Simulation summary

orthorhombic Sn$_2$Cu$_3$Au$_3$ [Pmmm, no. 47] by PET-OMat-S (machine-learned potential) (remark: without LO-TO splitting) -> highest phonon wavenumber at q = 0 (without LO–TO splitting) 151 1/cm
UPt4Ag [F-43m] by DFT (PBEsol) -> average volume per atom 17.1 Å3/atom
V5Mo [P-3m1] by HSE06 hybrid DFT (remark: doubtful: it relaxed to a cell whose proportions differ from the given one's by over 8%) -> bulk modulus B 216 GPa
trigonal HfLi$_2$Br$_6$ [P-31m, no. 162] by vdW-DF -> elastic stiffness constant C$_{33}$ 20.04 GPa, elastic stiffness constant C$_{44}$ 3.37 GPa, isotropic Poisson ratio (VRH) 0.268
tetragonal In$_2$AuTi$_3$ [P4/mmm, no. 123], biaxially strained by +3% in the (001) plane by DFT (PBEsol) -> DOS near E$_F$ (about ±0.2 eV) 0.916 states/eV per atom, ΔE vs. the undeformed cell 14.25 meV atom⁻¹, mean in-plane stress σ$_∥$ (positive = tensile) 4.063 GPa
tetragonal ordered In$_{0.8}$Ga$_{0.2}$P [I-4, no. 82] by DFT-LDA -> elastic stiffness constant C$_{13}$ 58.08 GPa, elastic stiffness constant C$_{33}$ 108.0 GPa, elastic stiffness constant C$_{44}$ 49.52 GPa, isotropic Poisson ratio (VRH) 0.284, Vickers hardness predicted by an empirical model 5.684 GPa, longitudinal wave velocity of the polycrystalline aggregate 5.111 km/s
AgNaIn2S4 [I-42m] by OFR2 -> effective mass of electrons 0.19 m_0
rhombohedral AlYCO [R-3m, no. 166], -2.4% axial strain in the [11-20] direction by vdW-DF-C09 -> theoretical bandgap 0.30 eV
tetragonal ZrPb$_2$O$_2$Se$_2$ [I4/mmm, no. 139] by r2SCAN meta-GGA -> elastic stiffness constant C$_{13}$ 34.72 GPa, elastic stiffness constant C$_{33}$ 106.1 GPa, elastic stiffness constant C$_{44}$ 30.20 GPa, isotropic Poisson ratio (VRH) 0.262, longitudinal wave velocity of the polycrystalline aggregate 4.326 km/s, aggregate shear-wave velocity V$_S$ 2.458 km/s
CaFeNiSi2 [I-4m2], -3% biaxial strain in the (001) plane by MACE-MPA-0 (machine-learned potential) -> ΔE vs. the undeformed cell 15.26 meV atom⁻¹, mean in-plane stress σ$_∥$ (positive = tensile) -5.393 GPa
C17H15NO4 [P1] by r2SCAN+D3(BJ) (remark: doubtful) -> hole effective mass (harmonic mean over directions) 5.618 m_0
tetragonal AgRb$_5$O$_2$Te [P4/mmm, no. 123], same cell size and shape as Cs$_5$AgO$_2$Te by r2SCAN meta-GGA -> modulus of rigidity (Hill average) 7.03 GPa, modulus of elasticity (Hill average) 17.22 GPa, elastic stiffness constant C$_{11}$ 19.07 GPa, elastic stiffness constant C$_{12}$ 3.16 GPa, elastic stiffness constant C$_{13}$ 6.43 GPa
tetragonal TiAlAgSe$_4$ [I-4, no. 82] by PET-OMAD-S (machine-learned potential) -> average volume per atom 25.3 Å3/atom
Ca3In2O6 [I4/mmm] by RS-DDH -> theoretical bandgap 3.11 eV
LuOH [R-3m] by MACE-MPA-0 (machine-learned potential) -> formation energy -2.45 eV per atom
tetragonal Al$_3$Ru$_4$Ta [P4/mmm, no. 123] by r2SCAN meta-GGA -> elastic stiffness constant C$_{33}$ 414.4 GPa, elastic stiffness constant C$_{44}$ 118.9 GPa, isotropic Poisson ratio (VRH) 0.275, longitudinal wave velocity of the polycrystalline aggregate 6.389 km/s, aggregate shear-wave velocity V$_S$ 3.559 km/s, Debye characteristic temperature from elastic data 490.9 K